Calculated properties

Calculations on RuAl (CsCl prototype) with Ru replaced by S at the Σ5 [001](310) STGB (1.18 solute atoms/nm²) with PBEsol (remark: not checked against measurements) yield a segregation energy at the most favorable site relative to the corresponding bulk RuAl site, negative if segregating of -2.45 eV.